1. amorphous SiO2 with 4.1 OH per nm², etch step (*O)3Si(OH) + HF(g) + H2O(g) → (*O)2SiF(OH) + *OH + H2O(g) (HF breaking the Si-O back bond, with H2O as the proton's relay), at a site where one Si atom starts bonded to O at 1.59, O at 1.61, O at 1.64, O at 1.65 Å, 1.45 nm² cell: HSE06-D3(BJ)//r2SCAN+rVV10 (remark: not checked against measurements; one patch of a glass that a learned potential made; one site of one small amorphous model; the surface is metastable, as it has a lower form) joint adsorption energy of both molecules prior to reaction, with negative values for bound states -1.35 eV, reaction energy from the separated reactants to the separated products -1.02 eV, minimum ΔE_rxn over the sites sampled (separated reactants → separated products) -1.36 eV, reaction energy from the separated reactants to the adsorbed products, before desorption -1.77 eV